Compound & Space group & System & Method & Remark & Computed band gap [eV] & measured \\
\hline
CaPbF6 (calcium hexafluoroplumbate) & Fm-3m, cubic & at 4 GPa & GW (G0W0@r²SCAN) & - & 7.90 & - \\
Ni2CuAl & I4/mmm & +1% biaxial strain in the (001) plane, other dimensions held & HSE06 & - & 0.00 & - \\
Zn2CaBaGe2 & P-3m1, trigonal & at the lattice parameters of BaCaZn2Sn2 & r2SCAN & - & 0.00 & - \\
InScYN3 & I4mm, tetragonal & +1.6% isotropic strain within the (001) plane & HSE06 & - & 1.77 & - \\
HfSnO3 & P2_1/m, monoclinic & at the lattice parameters of PbHfO3 & WC & - & 2.05 & - \\
ScYO3 & P21/m & - & HSE06 & - & 4.86 & ScYO3 (amorphous): band gap 6.0 eV (film) \\
TiNb3C2 & P3m1 & - & HSE06 & - & 0.00 & - \\
MgGeAs2 (magnesium germanium arsenide) & Pna2_1, orthorhombic & - & HSE06 & - & 1.62 & - \\
Be4Te3S & Pm, monoclinic & - & r²SCANh & - & 2.39 & - \\
Ag2Au4La & I4/mmm, tetragonal & - & HSE06 & - & 0.00 & - \\
TiCdLiNaO4 & I-4, tetragonal & - & HSE06 & - & 4.45 & - \\
NaCl2F & P4/mmm, tetragonal & - & HSE06 & - & 3.02 & - \\
WMoSc2Mg2O8 & C2/m, monoclinic & uniaxial [010] strain of -0.75% & r²SCAN+D3(BJ)-ATM & not the ground state & 0.98 & - \\
Cu2SiO3 & Cmc2_1, orthorhombic & - & optB88-vdW & - & 1.21 & - \\
SnCdPb2S4 & R3m, rhombohedral & at the lattice parameters of Pb2CdSnSe4 & PBE0+SOC & doubtful: a control may not isolate what it is meant to, or may not be quite as described & 1.86 & - \\
SnZnCo2 & Fm-3m, cubic & +2.4% isotropic strain within the (110) plane & HSE06 & - & 0.00 & - \\
Cu2PtHf3 & P4/mmm, tetragonal & - & PBEsol & - & 0.00 & - \\
SnZr2S2Se4 & P3m1, trigonal & - & LDA & - & 0.00 & - \\
SnSi & F-43m, cubic & - & HSE06 & - & 1.06 & - \\
B3 beryllium sulfide & - & +0.75% isotropic strain within the (110) plane & PBEsol & - & 2.87 & unstrained BeS (F-43m): band gap 5.5 eV \\
Pt3K2Te4 & Fmmm, orthorhombic & - & LDA & doubtful: it relaxed to a cell whose proportions differ from the given one's by over 8% & 0.27 & - \\
Al2LiTi3 & Cmmm, orthorhombic & - & PBEsol & - & 0.00 & - \\
Cd4SSe2Te & I-42m, tetragonal & at the lattice parameters of Hg4SSe2Te & HISS & - & 1.83 & - \\
TaNa7O6 & R3, rhombohedral & - & DD-RSH-CAM & - & 6.29 & - \\
ZnTi4 & I4/mmm, tetragonal & +1.2% isotropic strain within the (100) plane & AM05 & - & 0.00 & - \\
BaSiTeO6 & P-6c2, hexagonal & - & HSE06 & - & 5.16 & - \\
NaLiNb2O4 & P-6m2 & 2 + 2 superlattice & MGGAC & - & 1.98 & - \\
KRbO2 & C2/c, monoclinic & +2.25% uniaxial deformation along [001], cell otherwise fixed & PBEsol & - & 2.21 & - \\
ScK2CsP2O8 & P-3m1, trigonal & uniaxial [11-20] strain of -2.4% & HSE06 & - & 6.34 & - \\
CuLi4Si & P4/mmm, tetragonal & - & HISS & - & 0.00 & - \\
GaAlIn2PAs3 & Pmm2 & - & OFR2 & - & 0.69 & - \\
PtS2 (platinum disulfide) & P6_3mc, hexagonal & - & r²SCAN+D3(BJ)+SOC & - & 1.14 & PtS2 (P-3m1): band gap 0.95 eV (layer-type structure) \\